{"formula": "Pd2TiZn", "sg": "I4/mmm", "xc": "DFT (PBEsol)", "second-order elastic constant C44 [GPa]": 85.29, "ν (Hill average)": 0.339}
{"formula": "Ba8Ca", "sg": "I4/mmm", "xc": "PET-MAD-S 1.6 (machine-learned potential)", "second-order elastic constant C44 [GPa]": 9.32, "ν (Hill average)": 0.256, "longitudinal wave speed cL in a polycrystal [km s⁻¹]": 2.000, "transverse acoustic velocity vT in polycrystalline form [km s⁻¹]": 1.146, "ΘD (elastic) [K]": 95.58}
{"formula": "RhRuSnZn", "sg": "F-43m", "xc": "DFT (PBEsol)", "second-order elastic constant C44 [GPa]": 106.0, "ν (Hill average)": 0.303, "longitudinal wave speed cL in a polycrystal [km s⁻¹]": 5.447, "transverse acoustic velocity vT in polycrystalline form [km s⁻¹]": 2.895, "ΘD (elastic) [K]": 393.3}
{"formula": "AlNaO6PbSn", "sg": "R3", "xc": "DFT (PBEsol)", "second-order elastic constant C44 [GPa]": 67.82, "Γ-point frequency of the computational cell's topmost phonon branch [cm-1]": 657.4, "mixing energy relative to NaAlPb2O6 and NaAlSn2O6 in the R3 structure [meV/atom]": -7.260, "ν (Hill average)": 0.271, "longitudinal wave speed cL in a polycrystal [km s⁻¹]": 5.811, "transverse acoustic velocity vT in polycrystalline form [km s⁻¹]": 3.257}